DFT results

Compound; Symmetry; System; Functional; Remark; Result
beta-Si₃N₄; P6₃/m; Bi at the Si position, net spin 1 μB at charge 0 and 0 μB at charge -1, in a metastable form at charge -1; HSE06; "one charge is never the lowest (negative U); other motions may carry the capture; such barriers missed their lab check, and real ones can be far lower"; ΔEb for e⁻ capture (Marcus), initial charge state 0 1.19 eV
IrSi; Pnma; one C atom captured by the Ir monovacancy, C next to 3 Si and 1 Ir, including the vacancy's formation, C taken from diamond, removed Ir referred to the pure element; r²SCAN; not checked against measurements; dissolution energy neglecting zero-point vibrations 3.86 eV
gas-phase dissociative ionization e⁻ + Si(nPr)F3 → SiF3⁺ + nPr + 2 e⁻; -; -; B2GP-PLYP-D3(BJ)//ωB97X-D3(BJ); not checked against measurements; thermochemical threshold at 0 K 13.23 eV
In₂O₃ in the amorphous phase; -; "In atom (bonded to 6 O; 3.66 Å from the defect) at an O vacancy (charge 0; the missing O was bonded to 3 In; nearest metals In at 1.9 Å, In at 2.4 Å, In at 3.1 Å, In at 3.7 Å and In at 3.8 Å)"; HSE06 on r²SCAN geometries; "such values missed their lab check, which had only other elements; a learned potential made the glass; the structure isn't a minimum in HSE06; it may ionize in a larger cell; includes a lasting rearrangement of the glass"; ¹¹⁵In NMR quadrupolar coupling parameter C_Q -162 MHz
conversion of Ir(cyclo[CCHCHCHCH])* to Ir* and cyclo[CCHCHCHCH]* on IrAl(110) with both Al and Ir in the terminating layer; -; -; optB88-vdW//rev-vdW-DF2; the same calculation in rev-vdW-DF2 missed its lab check; activation energy (Ea) relative to the adsorbed reactant state 1.19 eV
the reaction AlI3* + RhCl3* → AlClI3* + RhCl2* on Al/Rh-terminated RhAl(110); -; -; harmonic transition-state theory on r²SCAN+rVV10//rev-vdW-DF2; "the same calculation in rev-vdW-DF2 missed its lab check on barriers; close to its periodic image, so may depend on the cell's size; further bonds break past the saddle"; "common logarithm of the rate constant of the forward reaction in s⁻¹ per site, at 200 °C and unit coverages 8.9; common logarithm of the rate constant of the forward reaction in s⁻¹ per site, at 300 °C and unit coverages 9.4; common logarithm of the rate constant of the forward reaction in s⁻¹ per site, at 400 °C and unit coverages 9.8; lg(k_rev/s⁻¹) at 300 °C, site-normalised, unit coverages 5.6"
electron-attachment-induced cleavage of vapor-phase Si₂H₃ into neutral SiHSiH and the atomic hydrogen anion; -; parent molecule: disilenyl radical; r²SCAN-D4//ωB97X-D3(BJ); not checked against measurements; thermochemical threshold at 0 K 1.58 eV
gas-phase reaction Al(N(CH3)2)(C2H5)2 → AlH(C2H5)2 + CH3NCH2; -; -; ωB97M(2)//PBE0-D3(BJ); "the same calculation in ωB97M-V missed its lab check on main-group barriers; the saddle lies below the separated products"; activation enthalpy ΔH‡ at 298 K, one step 162.3 kJ mol⁻¹
amorphous indium gallium zinc oxide with an atomic ratio of In:Ga:Zn = 1:1:4; -; "O atom (bonded to 4 Zn; 3.07 Å from the defect) at an O vacancy holding one H (charge -1; as H on metal; the missing O was bonded to 1 In, 1 Ga and 2 Zn; nearest metals Zn at 1.6 Å, In at 1.6 Å, Zn at 2.1 Å, Zn at 2.4 Å and Ga at 2.9 Å)"; HSE06 on r²SCAN geometries; "such values missed their lab check; a learned potential made the glass; it may ionize in a larger cell; metals trap two of the electrons, and in HSE06 such forms are almost never as stable as charge +1"; oxygen-17 quadrupolar coupling C_Q -2.52 MHz
Al segregant at the coincidence interface between Cu(111) and β-Si₃N₄(0001); -; one solute atom per 0.50 nm², matched at 9:1 surface cells, rotated by 0°, Si3N4 strained by -0.3% and -0.3%; RPBE; "the same calculation in r2SCAN missed its lab check; an idealized interface, with no sites tried inside the Si3N4; the conductor would break within itself first; the fracture surfaces are metastable; includes a transfer of charge that parted faces wouldn't have"; Rice-Wang change in work of separation per solute atom, solute on the Si₃N₄ fracture surface (negative if embrittling) 0.59 eV
*H₂O + *F → *HF + *OH on Mo(111); -; -; harmonic transition-state theory on r²SCAN+rVV10//rev-vdW-DF2; the same calculation in rev-vdW-DF2 missed its lab check on barriers; lg(k_rev/s⁻¹) at 300 °C, site-normalised, unit coverages 11.4
reaction H2* → 2 H* on Ru(0001) precovered with 2.5 chd per nm²; -; 1.59 nm² cell, chd: 1,3-cyclohexadiene; r²SCAN+rVV10//rev-vdW-DF2; "the same calculation in rev-vdW-DF2 missed its lab check on clean surfaces' barriers; the clean surface's cell may differ in width"; transition-state energy relative to that on the clean surface, both referenced to the gas phase 0.25 eV